Computed values

## SnV<sub>4</sub>B<sub>2</sub>Se in P-6m2, No. 187, using the V<sub>4</sub>SnC<sub>2</sub>Se cell parameters
r2SCAN results
nearest-neighbor distance averaged over all atoms: 2.241 Å
mean B-site bond distance (CN = 6): 2.110 Å

## SnAgNi<sub>2</sub> in P6<sub>3</sub>/mmc, No. 194
PET-OMat-S (machine-learned potential) results
second-order elastic constant C<sub>44</sub>: 26.71 GPa
polycrystalline Poisson's ratio ν (Hill average): 0.377
longitudinal wave velocity of the polycrystalline aggregate: 4.172 km/s
polycrystalline transverse sound velocity: 1.854 km/s
Θ<sub>D</sub> (elastic): 249.4 K

## B2 AlPt in Pm-3m, No. 221
HSE06 results
mean atomic volume: 14.4 Å3/atom

## SnGeSi<sub>4</sub> in I-4m2, No. 119, biaxially strained by -2.25% in the (001) plane
MS2 results
ΔE vs. the undeformed cell: 12.23 meV/atom
mean biaxial stress (tension positive): -3.874 GPa

## AlV<sub>2</sub> in Cmcm, No. 63
r2SCAN results
unit cell dimension a: 4.250 Å
cell length b: 9.386 Å
lattice parameter c: 4.162 Å
density: 5.156 g/cm^3
nearest-neighbor distance averaged over all atoms: 2.556 Å
shortest V nearest-neighbour distance: 2.538 Å

## SnRh<sub>2</sub>Ba in R-3m, No. 166
r2SCAN results
E<sub>form</sub>: -0.50 eV atom⁻¹

## Cu2GaAlSe2S2 in P1
LDA results
mean atomic volume: 19.3 Å3/atom

## SnCdPb<sub>3</sub>S<sub>5</sub> in R3m, No. 160, uniaxially strained by -1% along [0001]
r2SCAN results
remark: without LO-TO splitting
maximum zone-center phonon frequency (no LO-TO splitting): 247 cm^-1

## VCdCu<sub>2</sub>S<sub>2</sub>Se<sub>2</sub> in Fmm2, No. 42
r2SCAN results
magnetic moment per atom: 0.12 Bohr magnetons per atom

## LaNaTe<sub>2</sub> in R-3m, No. 166
PBEsol results
average electronic part of the relative permittivity: 7.405
zero-frequency electronic refractive index (directional average): 2.721

## Na<sub>3</sub>K<sub>3</sub>H<sub>4</sub>F<sub>2</sub> in Cm, No. 8
PBEsol results
longitudinal wave velocity of the polycrystalline aggregate: 4.576 km/s
polycrystalline transverse sound velocity: 2.769 km/s
Θ<sub>D</sub> (elastic): 353.0 K

## Cu<sub>3</sub>Pt<sub>2</sub> in R-3m, No. 166, biaxially strained by +1.2% in the (0001) plane
MEAM (force field) results
lowest optical-branch frequency at the BZ center (negative for an imaginary mode): 45.76 cm^-1

## chalcopyrite AlCuTe<sub>2</sub>, biaxially strained by -0.8% in the (001) plane
PET-OMat-S (machine-learned potential) results
lowest optical-branch frequency at the BZ center (negative for an imaginary mode): 48.11 cm^-1

## TiV2Ga3 in Cmmm
PET-OMAD-S (machine-learned potential) results
E<sub>form</sub>: -0.33 eV atom⁻¹

## InAl5As6 in C222
PET-OMAD-S (machine-learned potential) results
polycrystalline shear modulus in the Voigt-Reuss-Hill approximation: 33.86 GPa
Young's modulus (Voigt–Reuss–Hill average): 86.51 GPa
polycrystalline Poisson's ratio ν (Hill average): 0.278
empirical Vickers hardness estimate: 5.113 GPa
longitudinal wave velocity of the polycrystalline aggregate: 5.188 km/s
polycrystalline transverse sound velocity: 2.879 km/s

## calomel (HgCl)
LDA results
calculated minimum vertical band gap: 3.122 eV

## HgMg<sub>2</sub>N<sub>2</sub> in C2/m, No. 12
r2SCANh results
calculated minimum vertical band gap: 2.505 eV

## GaZr<sub>5</sub> in P4/mmm, No. 123
HSE06 results
calculated band-gap energy: 0.00 eV

## Ir<sub>3</sub>Re in P6<sub>3</sub>/mmc, No. 194
LDA results
remark: doubtful: it includes the strain energy of another functional's geometry
E<sub>form</sub>: -0.14 eV atom⁻¹

## Zn<sub>3</sub>Sr<sub>2</sub>BaO<sub>6</sub> in C2, No. 5, pressure: 1.5 GPa
r2SCAN results
unit cell dimension a: 9.986 Å
cell length b: 5.687 Å
lattice parameter c: 6.536 Å
density: 5.412 g/cm^3
nearest-neighbor distance averaged over all atoms: 2.059 Å
shortest Zn nearest-neighbour distance: 1.905 Å

## AlIn<sub>4</sub>Sb<sub>3</sub>P<sub>2</sub> in Cm, No. 8, biaxially strained by +1% in the (001) plane
r2SCAN+D4 results
mean atomic volume: 29.9 Å3/atom

## SnAgAuPd<sub>2</sub> in P3m1, No. 156
MACE-MPA-0 (machine-learned potential) results
lowest optical-branch frequency at the BZ center (negative for an imaginary mode): 58.04 cm^-1

## α-Ti in P63/mmc, +1% uniaxial strain along [11-20]
r2SCAN results
electronic density of states near the Fermi level (within about 0.2 eV): 0.943 states/eV per atom
mean Fermi velocity ⟨v<sub>F</sub>⟩: 3.095 10⁵ m/s
ΔE vs. the undeformed cell: 0.801 meV/atom
uniaxial stress (tension positive): 1.409 GPa

## Al<sub>2</sub>SrSe<sub>4</sub> in Cccm, No. 66
LDA results
remark: doubtful: it includes the strain energy of another functional's geometry
E<sub>form</sub>: -1.33 eV atom⁻¹